First-principles data

Calculations on Ba2CrO3Cl (space group P4/nmm) with r2SCAN+U shifted to the HSE06 gap yield a direct optical absorption onset E_onset at 1 μm⁻¹ of 3.38 eV, a calculated absorption onset relative to the band gap of 0.03 eV, a direct optical absorption onset E_onset at 10 μm⁻¹ of 3.91 eV, an absorption coefficient at 589 nm from direct transitions of 0.00 per μm and an ideal PCE at 0.5 μm absorber thickness (direct transitions only) of 1.8 %.
Calculations on K3Ga2As2 (space group Immm) with r2SCAN+rVV10 yield an absolute value of the nuclear quadrupole coupling constant of arsenic of 67.6 MHz and a maximum arsenic nuclear quadrupole resonance (NQR) frequency of 34.3 MHz.
Calculations on Zn2(O2)F4 (space group C2/m) with r2SCAN+rVV10 yield a volume of 15.1 Å³/atom.
With r2SCAN+rVV10 shifted to the HSE06 gap, we obtain for BaYAuTe3 (space group P21/m) a refractive index along the b axis at 589 nm of 3.31, a n(589 nm) at 35° from the a axis of 3.31 and a n at 589 nm along the indicatrix axis 50° from the crystallographic c axis of 3.46.